{"formula": "SiH2I2 adsorbed on bare AlN(10-10)", "case": "coverage 1.08 per nm², reacted: split into SiH2I (on Al and N) and I (on Al), 1 I-Si bond opened", "xc": "HSE06-D3//r2SCAN+rVV10", "remark": "not checked against measurements; other products may be lower", "adsorption energy with surface reaction, referenced to the gas-phase molecule (exothermic negative) [eV]": -4.44}
{"formula": "Rh(acac)(CO)* dissociation on Rh(100) (forming Rh(CO)* + acac*)", "case": "acac: acetylacetonate", "xc": "rev-vdW-DF2", "remark": "this method missed its lab check", "activation energy (Ea) relative to the adsorbed reactant state [eV]": 0.82}
{"formula": "a free-standing (101) film of 8 cation layers cut from monoclinic (P21/c) Hf0.5Zr0.5O2", "case": "Hf and Zr in alternate planes, with 2 H2O taken up on each face per 41 Å² cell", "xc": "one-shot HSE06 on r2SCAN+rVV10 orbitals and geometries", "remark": "not checked against measurements", "E_rel w.r.t. monoclinic P21/c bulk and H₂O(g) at 0 K [meV per cation]": 100.0}
{"formula": "hydroxylated m-ZrO₂(1̄11) with 4.5 bridging OH/nm²", "case": "band of the torsion of OH bonded to Zr (mixed with the bend of OH bonded to Hf and Zr; one mode per cell) at the reacting site after the step O-HfCl3* + H2O → O-HfCl2(OH)* + HCl (earlier: HfCl4 binds at O-H and loses Cl as HCl), in-plane cell area of 1.3 nm²", "xc": "DFT (PBEsol)", "remark": "not checked against measurements; the product may have lower forms", "infrared intensity I⊥ (per cell, field perpendicular to the surface plane) [km/mol]": 0.2}
{"formula": "antimonselite (antimony selenide)", "case": "Ca-on-Sb substitution, substitutional on Wyckoff letter c (multiplicity 4), selenium coordination number 6, mean neighbour distance 2.95 Å", "xc": "r2SCAN+rVV10", "Bader charge of the Ca atom in charge state +1 [e]": 1.50, "Bader charge of the Ca atom in charge state -1 [e]": 1.50}
{"formula": "interstitial N in the subsurface of Al-terminated Al₃Ti(110)", "case": "N: 1.4 at./nm², strongest-binding site ≤ 2.15 Å deep", "xc": "r2SCAN+rVV10 on rescaled rev-vdW-DF2 geometries", "remark": "the same calculation in rev-vdW-DF2 missed its lab check on pure metals", "E_abs(N) vs. NH₃(g) − 3/2 H₂(g) (exothermic if < 0) [eV]": -0.41, "energy relative to adsorbed N [eV]": 0.02}
{"formula": "8-formula-unit perovskite BaZrO₃ cell containing 2 In in place of Zr and 1 vacant O site", "case": "lowest-energy arrangement found, fully relaxed cell, space group Pmm2, pseudocubic a ≤ b ≤ c, monodomain at 0 K, strain held fixed", "xc": "DFT (PBEsol)", "remark": "not checked against measurements; the cell is polar, so this may be a frozen ferroelectric's response", "relative permittivity εr in the b direction from the D–E chord between ±1 MV/cm": 46.8, "P(1 MV/cm) − P(0) along b [μC/cm2]": 4.06, "energy storage density at 1 MV/cm along b [J/cm³]": 2.01}
{"formula": "otherwise clean Ge(001)-2×1", "case": "reaction GaCH3* → Ga* + CH3* (decomposition of an adsorbed fragment; the group's CH3 moves to a surface Ge atom that is three or more bonds from its site) bridging neighbouring atoms of two dimers in one row (Ge and Ge), 2.56 nm² cell", "xc": "transition-state theory on RPBE//r2SCAN+rVV10", "remark": "r2SCAN+rVV10 missed its lab check on barriers", "log10(k/s⁻¹) at 300 °C": 5.7, "log10(k/s⁻¹) at 400 °C": 6.7, "log10(k/s⁻¹) at 500 °C": 7.5}
{"formula": "4H-SiC", "sg": "P63mc", "case": "interstitial Mo, 4H polytype, charge +1, spin 1/2, about C3v symmetry, nucleus: Mo with 6 Si at 2.19 to 2.57 Å and 6 C at 2.19 to 2.31 Å, part of the defect and with the most spin", "xc": "DD-PBE0 on HSE06 geometries", "remark": "transition-metal guests' couplings missed their lab check; the orbital term is left out, and may be large", "isotropic hyperfine coupling constant a_iso of ⁹⁵Mo [MHz]": 54.2, "anisotropic ⁹⁵Mo hyperfine constant b (A∥ = a + 2b) [MHz]": -18.8}
{"formula": "In-Ga-Zn oxide (amorphous, 3:1:1 metal atomic ratio)", "case": "O atom (bonded to 1 In, 1 Ga and 2 Zn; 3.53 Å from the defect) at interstitial H (charge -1; as H on metal; nearest metals Zn at 1.7 Å, In at 1.8 Å, Zn at 2.8 Å, Ga at 3.1 Å and In at 3.2 Å)", "xc": "DFT (r2SCAN)", "remark": "not checked against measurements; a learned potential made the glass; usually not the lowest form at this charge; without the cell's charged background, about 0.2 eV higher per unit of positive charge; with the core hole its sign may differ", "O 1s BE shift (initial state only) vs. mean O BE of the defect-free film [eV]": 0.08, "O 1s binding energy shift in the initial-state approximation, relative to the same atom without the defect [eV]": 0.04}
{"formula": "MgO", "sg": "Fm-3m", "case": "Ge on Mg's site, net spin 0 μB at charge +2 and 1 μB at charge +1", "xc": "DD-r2SCAN + one-dimensional multiphonon theory with HSE06 coupling", "remark": "one charge is never the lowest (negative U); from an extrapolated curve; near or past the s-wave limit, so it only shows fast capture; such values missed their lab check badly, and real capture can be far faster", "direct non-radiative multiphonon capture cross-section for electrons at room temperature, defect initially in charge state +2 [cm²]": 3.4e-12}
{"formula": "CCHCHCHCC* dissociation into CCHCHCHC* and C* on Si-terminated TiSi(210), cell axes b < c < a", "xc": "harmonic transition-state theory on rev-vdW-DF2", "remark": "this method missed its lab check on barriers; the surface itself rearranges", "log10 of the reverse rate coefficient in s⁻¹ per surface site at 300 °C, for unit coverages of the reacting species": 8.1}